{"formula": "NaCdI3", "sg": "R-3, rhombohedral", "xc": "GLLB-SC", "mean electron effective mass [electron masses]": 0.35}
{"formula": "Mg2Sn2P3Sb", "sg": "C2, monoclinic", "xc": "r2SCAN meta-GGA", "mean electron effective mass [electron masses]": 0.15}
{"formula": "SrAl2ZrO6", "sg": "R32, rhombohedral", "xc": "DFT (PBEsol)", "mean electron effective mass [electron masses]": 1.79}
{"formula": "TeAsI", "sg": "P21/m, monoclinic", "case": "+2.4% (100) biaxial strain, out-of-plane dimension fixed", "xc": "DFT-LDA", "remark": "doubtful", "mean electron effective mass [electron masses]": 0.24}
{"formula": "Rb2TiWN4", "sg": "I-4", "case": "+2% biaxial strain in the (001) plane", "xc": "DFT (PBEsol)", "mean electron effective mass [electron masses]": 0.56}
{"formula": "C12H8AgN5O3", "sg": "C2, monoclinic", "xc": "r2SCAN+D3(BJ)", "remark": "doubtful", "mean electron effective mass [electron masses]": 2.52}
{"formula": "RbBrCl2", "sg": "R-3m, rhombohedral", "case": "biaxial ε∥ = +1%, (0001) plane", "xc": "rMGGAC", "mean electron effective mass [electron masses]": 1.41}
{"formula": "YSc2In2N5", "sg": "R3m, rhombohedral", "case": "+2.25% uniaxial deformation along [0001]", "xc": "DFT (PBEsol)", "mean electron effective mass [electron masses]": 0.52}
{"formula": "C10H34N4Rb2O22P4", "sg": "P-1", "xc": "r2SCAN+D3(BJ)", "remark": "doubtful", "mean electron effective mass [electron masses]": 6.63}
{"formula": "Sb2SO6", "sg": "Ccce", "xc": "TASK", "mean electron effective mass [electron masses]": 0.67}
{"formula": "InGa4P2As3", "sg": "Imm2, orthorhombic", "xc": "DFT-LDA", "mean electron effective mass [electron masses]": 0.04}
{"formula": "LiLa2AuO2S2", "sg": "P-4m2, tetragonal", "xc": "DFT-LDA", "mean electron effective mass [electron masses]": 0.33}